Calculated properties

MgCd<sub>5</sub>S<sub>6</sub> [Cm], under biaxial strain of -3.6% in the (010) plane by DD-RSH-CAM -> calculated energy gap 2.96 eV
SrSnO3 [Imma] by r2SCAN+D3(BJ) -> calculated energy gap 2.66 eV; vs expt.: SrSnO3 (perovskite, Pnma): optical gap 4.06 eV
CdHgS2 [I-42d], +1% biaxial strain in the (100) plane by DFT-HSE06 -> calculated energy gap 1.16 eV
BaVZnF6 [P312] by ωB97X -> calculated energy gap 7.54 eV
LiYPdSn [F-43m] by DFT-r2SCAN -> calculated energy gap 0.41 eV
Zr<sub>2</sub>HfS<sub>2</sub>Se<sub>4</sub> [P3m1], using the Zr<sub>2</sub>PtS<sub>2</sub>Se<sub>4</sub> cell parameters by DFT-HSE06 -> calculated energy gap 0.90 eV
wurtzite-stannite Cu<sub>2</sub>CdSiS<sub>4</sub>, +1.5% uniaxial deformation along [010], cell otherwise fixed by DFT-HSE06 -> calculated energy gap 2.31 eV; vs expt.: unstrained Cu2CdSiS4 (orthorhombic, Pmn21): band gap 2.45 eV
tetragonal Zr₂SiPTe₂ [P4̄m2] by LDA (VWN) -> calculated energy gap 0.00 eV